At the DFT-r2SCAN level, ZrLaN2 (R-3m) (using the YZrN2 cell parameters) shows a resistivity from phonons at 300 K (in the basal plane) of 14.36 μΩ cm, a resistivity from phonons at 300 K (along c) of 12.53 μΩ cm, an electron-phonon coupling constant λ of 0.441 and an electrons' mean free path at 300 K of 9.775 nm.
According to DFT-r2SCAN, Zn2Pd4Mg3 (P-3m1) has a resistivity from phonons at 300 K (in the basal plane) of 7.891 μΩ cm, a resistivity from phonons at 300 K (along c) of 12.87 μΩ cm, an electron-phonon coupling constant λ of 0.281 and an electrons' mean free path at 300 K of 17.12 nm.
At the DFT-r2SCAN level, SnZnMg4 (P4/mmm) shows a resistivity from phonons at 300 K (in the basal plane) of 9.888 μΩ cm, a resistivity from phonons at 300 K (along c) of 12.15 μΩ cm, an electron-phonon coupling constant λ of 0.264 and an electrons' mean free path at 300 K of 17.08 nm.
According to DFT-r2SCAN, OsB (osmium monoboride) (I41md) has a resistivity from phonons at 300 K (in the basal plane) of 24.24 μΩ cm, a resistivity from phonons at 300 K (along c) of 21.19 μΩ cm, an electron-phonon coupling constant λ of 0.589 and an electrons' mean free path at 300 K of 4.662 nm.